Q: What does ωB97M-V/SMD//B3LYP-D4 give for the first intermediate in the aqueous cleavage of the Si-O bond of Si(OH)2-O in the ring Si(OH)2O(SiH2O)2 (a cluster model of strained SiO2) by HF with HCl (3 further explicit waters, etchant at 1 mol/L, its parts already together, associative path; at this point: adduct)?
A: The Si-O Wiberg bond order (bond to the leaving group) is 0.67, the intrinsic atomic orbital charge on the central Si is 1.94 e, the intrinsic atomic orbital charge on the leaving O is -1.01 e and the Si-F Wiberg bond order (new bond) is 0.56.

Task: estimate the ωB97M-V/SMD//B3LYP-D4 result for the second transition state in the aqueous cleavage of the Si-O bond of Si(OSi(OH)3)F2-OSi(OH)3 (a cluster model of SiO2) by water (helped by H3PO4) (3 further explicit waters, etchant at 1 mol/L, associative path; at this point: H transfer).
Answer: Si-O Wiberg bond order (bond to the leaving group) 0.59, intrinsic atomic orbital charge on the central Si 1.99 e and intrinsic atomic orbital charge on the leaving O -1.04 e

Q: What does ωB97M-V/SMD//B3LYP-D4 give for the first transition state in the aqueous cleavage of the Si-O bond of Si(OH)2F-OH by HF with HCl (3 further explicit waters, etchant at 1 mol/L, its parts already together, associative path; at this point: Si-F forms and H transfer)?
A: The Si-O Wiberg bond order (bond to the leaving group) is 0.69, the intrinsic atomic orbital charge on the central Si is 1.98 e, the intrinsic atomic orbital charge on the leaving O is -0.87 e and the Si-F Wiberg bond order (forming bond) is 0.19.

Q: What does ωB97M-V/SMD//B3LYP-D4 give for the third transition state in the aqueous cleavage of the Si-O bond of Si(NH2)(OH)2-OSiH3 (a cluster model of silicon oxynitride) by two HF (3 further explicit waters, etchant at 1 mol/L, its parts already together, associative path; at this point: 3 H transfers)?
A: The Si-O Wiberg bond order (bond to the leaving group) is 0.47, the intrinsic atomic orbital charge on the central Si is 1.89 e and the intrinsic atomic orbital charge on the leaving O is -0.92 e.

Task: estimate the ωB97M-V/SMD//B3LYP-D4 result for the first intermediate in the aqueous cleavage of the Si-O bond of Si(CF3)(OH)2-OSiH3 (a cluster model of a low-k film or a silane's monolayer) by H3PO4 (3 further explicit waters, etchant at 1 mol/L, associative path; at this point: adduct).
Answer: Si-O Wiberg bond order (bond to the leaving group) 0.67, intrinsic atomic orbital charge on the central Si 1.74 e and intrinsic atomic orbital charge on the leaving O -1.02 e

Q: What does ωB97M-V/SMD//B3LYP-D4 give for the sixth transition state in the aqueous cleavage of the Si-O bond of Si(NH2)2(OH)-OSiH3 (a cluster model of silicon oxynitride) by HF with HCl (3 further explicit waters, etchant at 1 mol/L, its parts already together, associative path; at this point: H transfer)?
A: The Si-O Wiberg bond order (bond to the leaving group) is 0.43, the intrinsic atomic orbital charge on the central Si is 1.83 e and the intrinsic atomic orbital charge on the leaving O is -0.91 e.

Q: What does ωB97M-V/SMD//B3LYP-D4 give for the second intermediate in the aqueous cleavage of the Si-O bond of Si(OH)F2-OH by F⁻ (3 further explicit waters, etchant at 1 mol/L, associative path; at this point: adduct)?
A: The Si-O Wiberg bond order (bond to the leaving group) is 0.40 and the intrinsic atomic orbital charge on the leaving O is -0.73 e.

Q: What does ωB97M-V/SMD//B3LYP-D4 give for the third transition state in the aqueous cleavage of the Si-O bond of Si(OH)2F-OSi(OH)3 (a cluster model of SiO2) by water (2 further explicit waters, in pure water, associative path; at this point: H transfer)?
A: The Si-O Wiberg bond order (bond to the leaving group) is 0.42, the intrinsic atomic orbital charge on the central Si is 1.92 e and the intrinsic atomic orbital charge on the leaving O is -0.93 e.

Q: What does ωB97M-V/SMD//B3LYP-D4 give for the second transition state in the aqueous cleavage of the Si-O bond of Si(OH)2F-OSi(OH)3 (a cluster model of SiO2) by water (4 further explicit waters, in pure water, associative path; at this point: H transfer)?
A: The Si-O Wiberg bond order (bond to the leaving group) is 0.65, the intrinsic atomic orbital charge on the central Si is 1.92 e and the intrinsic atomic orbital charge on the leaving O is -1.02 e.

Task: estimate the ωB97M-V/SMD//B3LYP-D4 result for the Si(OSiH3)F2-OSiH3 cluster model of SiO2 in the second intermediate state of silicon–oxygen bond scission by HF2⁻ in water (6 further explicit waters, etchant at 1 mol/L, associative path; at this point: adduct).
Answer: Si-O Wiberg bond order (bond to the leaving group) 0.52, intrinsic atomic orbital charge on the central Si 1.94 e and intrinsic atomic orbital charge on the leaving O -1.01 e

Task: estimate the ωB97M-V/SMD//B3LYP-D4 result for the first transition state in the aqueous cleavage of the Si-O bond of Si(OSiH3)(OH)F-OSiH3 (a cluster model of SiO2) by HF with H3PO4 (3 further explicit waters, etchant at 1 mol/L, its parts already together, associative path; at this point: Si-F forms and H transfer).
Answer: Si-O Wiberg bond order (bond to the leaving group) 0.73, intrinsic atomic orbital charge on the central Si 1.97 e, intrinsic atomic orbital charge on the leaving O -1.01 e and Si-F Wiberg bond order (forming bond) 0.20

Task: estimate the ωB97M-V/SMD//B3LYP-D4 result for the first transition state in the aqueous cleavage of the Si-O bond of Si(OH)3-OAl(OH)2(H2O) (a cluster model of a silicate of Al) by water (helped by H3PO4) (3 further explicit waters, etchant at 1 mol/L, associative path; at this point: Si-O forms and H transfer).
Answer: Si-O Wiberg bond order (bond to the leaving group) 0.57, intrinsic atomic orbital charge on the central Si 1.89 e, intrinsic atomic orbital charge on the leaving O -0.87 e and Si-O Wiberg bond order (forming bond) 0.22

Q: What does ωB97M-V/SMD//B3LYP-D4 give for the second intermediate in the aqueous cleavage of the Si-O bond of SiF3-OSi(OH)3 (a cluster model of SiO2) by acetic acid (3 further explicit waters, etchant at 1 mol/L, associative path; at this point: adduct)?
A: The Si-O Wiberg bond order (bond to the leaving group) is 0.53, the intrinsic atomic orbital charge on the central Si is 1.95 e and the intrinsic atomic orbital charge on the leaving O is -1.01 e.

Task: estimate the ωB97M-V/SMD//B3LYP-D4 result for the second transition state in the aqueous cleavage of the Si-O bond of Si(OH)3-OSi(NH2)3 (a cluster model of silicon oxynitride) by HF with H3O⁺ (3 further explicit waters, etchant at 1 mol/L, its parts already together, associative path; at this point: Si-O breaks and H transfer).
Answer: Si-O Wiberg bond order (bond to the leaving group) 0.28, intrinsic atomic orbital charge on the central Si 1.93 e and intrinsic atomic orbital charge on the leaving O -0.92 e

Task: estimate the ωB97M-V/SMD//B3LYP-D4 result for the fourth intermediate in the aqueous cleavage of the Si-O bond of SiF2-O in the ring SiF2O(SiH2O) (a cluster model of strained SiO2) by H3PO4 (3 further explicit waters, etchant at 1 mol/L, associative path; at this point: adduct).
Answer: Si-O Wiberg bond order (bond to the leaving group) 0.38, intrinsic atomic orbital charge on the central Si 1.93 e and intrinsic atomic orbital charge on the leaving O -0.87 e

Task: estimate the ωB97M-V/SMD//B3LYP-D4 result for the third transition state in the aqueous cleavage of the Si-O bond of Si-OH at a corner of the cage Si4O6, whose other corners bear H (a cluster model of SiO2) by HF2⁻ (3 further explicit waters, etchant at 1 mol/L, associative path; at this point: Si-O breaks).
Answer: Si-O Wiberg bond order (bond to the leaving group) 0.07, intrinsic atomic orbital charge on the central Si 1.94 e and intrinsic atomic orbital charge on the leaving O -0.75 e

Q: What does ωB97M-V/SMD//B3LYP-D4 give for the first transition state in the aqueous cleavage of the Si-O bond of Si(OH)2F-OSiH3 (a cluster model of SiO2) by HF2⁻ (1 further explicit water, etchant at 1 mol/L, associative path; at this point: Si-F forms)?
A: The Si-O Wiberg bond order (bond to the leaving group) is 0.70, the intrinsic atomic orbital charge on the central Si is 1.96 e, the intrinsic atomic orbital charge on the leaving O is -1.02 e and the Si-F Wiberg bond order (forming bond) is 0.21.

Task: estimate the ωB97M-V/SMD//B3LYP-D4 result for the first transition state in the aqueous acid hydrolysis of the Si-O bond of Si(OSiH3)(OH)2-OSiH3 (a cluster model of SiO2) with H3O⁺ (no further explicit waters, etchant at 1 mol/L, associative path; at this point: Si-O forms).
Answer: Si-O Wiberg bond order (bond to the leaving group) 0.48, intrinsic atomic orbital charge on the central Si 1.96 e, intrinsic atomic orbital charge on the leaving O -0.80 e and Si-O Wiberg bond order (forming bond) 0.08

Q: What does ωB97M-V/SMD//B3LYP-D4 give for the third transition state in the aqueous cleavage of the Si-O bond of Si(C(CH3)3)(OH)2-OSiH3 (a cluster model of a low-k film or a silane's monolayer) by HF (3 further explicit waters, etchant at 1 mol/L, associative path; at this point: Si-O breaks)?
A: The Si-O Wiberg bond order (bond to the leaving group) is 0.18, the intrinsic atomic orbital charge on the central Si is 1.82 e and the intrinsic atomic orbital charge on the leaving O is -0.87 e.

Task: estimate the ωB97M-V/SMD//B3LYP-D4 result for the fourth TS on the aqueous pathway for OH⁻-induced Si–O bond cleavage in the SiF3–OSi(OH)3 cluster representing SiO2 (6 further explicit waters, etchant at 1 mol/L, associative path; at this point: 2 H transfers).
Answer: Si-O Wiberg bond order (bond to the leaving group) 0.55, intrinsic atomic orbital charge on the central Si 1.91 e and intrinsic atomic orbital charge on the leaving O -1.04 e

Task: estimate the ωB97M-V/SMD//B3LYP-D4 result for the intermediate in the aqueous cleavage of the Si-O bond of Si-OH at a bridgehead of the cage Si(OSiH2O)3SiH (a cluster model of SiO2) by water (helped by H3PO4) (3 further explicit waters, etchant at 1 mol/L, associative path; at this point: adduct).
Answer: Si-O Wiberg bond order (bond to the leaving group) 0.71, intrinsic atomic orbital charge on the central Si 1.86 e and intrinsic atomic orbital charge on the leaving O -0.85 e

Task: estimate the ωB97M-V/SMD//B3LYP-D4 result for the second transition state in the aqueous cleavage of the Si-O bond of Si(OH)3-OB(OH)2 (a cluster model of borosilicate glass) by HO2⁻ (keeping its O-O bond) (3 further explicit waters, etchant at 1 mol/L, associative path; at this point: Si-O breaks and H transfer).
Answer: Si-O Wiberg bond order (bond to the leaving group) 0.14, intrinsic atomic orbital charge on the central Si 1.91 e and intrinsic atomic orbital charge on the leaving O -0.89 e

Q: What does ωB97M-V/SMD//B3LYP-D4 give for the third transition state in the aqueous cleavage of the Si-O bond of SiF-O at a corner of the cage Si4O6, whose other corners bear H (a cluster model of SiO2) by water (helped by H3PO4) (3 further explicit waters, etchant at 1 mol/L, associative path; at this point: Si-O breaks and H transfer)?
A: The Si-O Wiberg bond order (bond to the leaving group) is 0.33, the intrinsic atomic orbital charge on the central Si is 1.93 e and the intrinsic atomic orbital charge on the leaving O is -0.92 e.

Task: estimate the ωB97M-V/SMD//B3LYP-D4 result for the second transition state in the aqueous cleavage of the Si-O bond of Si(OSiH3)(OH)2-OSiH3 (a cluster model of SiO2) by F⁻ (1 further explicit water, etchant at 1 mol/L, associative path; at this point: Si-O breaks).
Answer: Si-O Wiberg bond order (bond to the leaving group) 0.20, intrinsic atomic orbital charge on the central Si 1.95 e and intrinsic atomic orbital charge on the leaving O -1.07 e